DFT results

We ran r²SCAN+U+rVV10 on monoclinic Fe₁₄O₁₉(OH)₄ (space group C2) and found that its net magnetic moment is 0.00 μB per atom.
We ran r²SCAN on a (1 1 0) slab of cubic SiF₄ (tetrafluorosilane) (space group I4̄3m) and found that its surface energy is 0.05 J/m².